{"compound": "Cd3In2S6 (cadmium indium sulfide)", "space_group": "Cm", "method": "r2SCAN+rVV10", "crystal density [g cm⁻³]": 4.48, "E_compound − E_competing phases [meV per atom]": 63, "energy of cohesion [eV atom⁻¹]": 3.27}
{"compound": "chalcopyrite silver gallium telluride", "method": "AMSET without the carriers' screening of phonons (r2SCAN's bands fitted to HSE06's, with spin-orbit coupling)", "AMSET hole drift mobility at T = 600 K [cm² V⁻¹ s⁻¹]": 59, "peak thermoelectric power factor (PF) for holes calculated with AMSET at 600 K [μW/(cm K²)]": 18.5, "S (AMSET, p = 10¹⁹ cm⁻³, T = 600 K) [μV K⁻¹]": 337, "peak p-type ZT at 600 K with an assumed lattice thermal conductivity": 0.63, "hole mobility μh at 600 K along the second-highest-mobility axis (AMSET) [cm² V⁻¹ s⁻¹]": 54, "hole POP scattering rate at 600 K (undoped crystal) [per ps]": 57.2}
{"compound": "La-Pt-Ag compound La4Pt3Ag", "space_group": "Pmm2", "method": "r2SCAN", "formation energy per atom [eV atom⁻¹]": -1.02}
{"compound": "Li-Ru-In compound LiRuIn2", "space_group": "Fm-3m", "method": "r2SCAN, from the optical spectrum", "ωp,intra [eV]": 6.13}
{"compound": "Co3Ni5", "space_group": "Cmmm", "method": "r2SCAN", "net magnetization [μB per atom]": 1.16}
{"compound": "Sb10S3", "space_group": "R-3m", "method": "r2SCAN+D4", "volume [Å³ per atom]": 28.4}
{"compound": "TaGe (tantalum germanide)", "space_group": "Pnma", "system": "spin-orbit: if heavy", "method": "Ziman's formula (on r2SCAN's electron-phonon coupling, with PBEsol's spin-orbit correction)", "temperature coefficient of the phonon-limited resistivity at 300 K (r2SCAN, with any spin-orbit correction) [% per K]": 0.343}
{"compound": "Lu2AsTe", "space_group": "R-3m", "method": "r2SCAN", "volume [Å³ per atom]": 25.2}
{"compound": "weberite-type Y3TaO7", "space_group": "C2221", "method": "r2SCAN+rVV10", "shear modulus [GPa]": 88, "Young's modulus E [GPa]": 221}
{"compound": "CsMn(CN)3", "space_group": "Fm-3m", "method": "r2SCAN, for the best-conducting or the mean polarisation", "photon energy at which the imaginary part of the interband dielectric function reaches 1 (highest-conductivity polarization or polarization average) [eV]": 3.67, "Epl of the lowest plasmon mode (best-conducting or average polarization) [eV]": 1.08}
{"compound": "Fe2SiO4", "space_group": "Pnma", "method": "r2SCANh", "net magnetization [μB per atom]": 0.00}
{"compound": "ordered Zr0.5Ti0.5Pt3", "space_group": "P63/mmc", "method": "r2SCAN", "net magnetization [μB per atom]": 0.00}
{"compound": "Y3InTe2 (yttrium indium telluride)", "space_group": "Immm", "method": "Boltzmann equation in r2SCAN+rVV10", "ratio of coherence conductivity κc to total lattice thermal conductivity κL at 300 K (BTE with the r2SCAN functional) [%]": 2.00, "r2SCAN BTE mode-averaged phonon linewidth normalized by frequency at 300 K [%]": 0.60}
{"compound": "Th3Hg2C (thorium mercury carbide)", "space_group": "Cmmm", "method": "r2SCAN", "net magnetization [μB per atom]": 0.00}
{"compound": "Ba-Mg-Ag compound BaMg4Ag", "space_group": "Pmma", "system": "(211) slab", "method": "r2SCAN", "E_vac − EF [eV]": 3.18}
{"compound": "La-Pd-Ga compound La3Pd6Ga2", "space_group": "Im-3m", "method": "r2SCAN", "volume [Å³ per atom]": 20.3}